Simulation summary

r²SCAN run on Co2ScZr6 in Immm finished: mean Bader basin volume (Sc) = 14.8 Å³, mean Bader basin volume (Zr) = 21.3 Å³, mean Bader basin volume (Co) = 20.2 Å³
r2SCAN+rVV10 run on CaAl4Se7 in Pmn21 finished: formation energy = -1.17 eV per atom
r²SCAN run on Co5TaTi6 in Immm finished: field gradient Vzz (Ta) = 4.26 ×10²¹ V/m², field gradient's asymmetry (Ta) = 0.60, quadrupole coupling size (Ta) = 327 MHz, highest NQR line (Ta) = 67.4 MHz
r²SCAN run on Au8Cu6Ga in R-3 finished: mean interband ε2 from 800 to 2500 nm = 42
r²SCAN run on Pt2AlSi in P4mm finished: wavelength (dip in reflectance) = 610 nm, reflectance (dip in reflectance) = 41 %
r2SCAN+rVV10 run on AgTcCl5 in P-1 finished: hole mass (at 2° from [1−1−1]) = 1.4 m_e, hole mass (at 21° from [1−11]) = 4.2 m_e, hole mass (at 26° from [110]) = 26 m_e
r2SCAN+SOC run on LiP7 in I41/acd finished: valence spin splitting = 0.00 meV, valence spin splitting coefficient α = 0.00 eV Å, conduction spin splitting = 0.00 meV, conduction spin splitting coefficient α = 0.00 eV Å
r2SCAN+rVV10 run on C8H10Br2N6O2Zn in P-1 finished: mean Bader charge (Zn) = 1.15 e, mean Bader charge (C) = 0.90 e, mean Bader charge (O) = -1.27 e, mean Bader charge (N) = -1.33 e, mean Bader charge (H) = 0.35 e, mean Bader charge (Br) = -0.64 e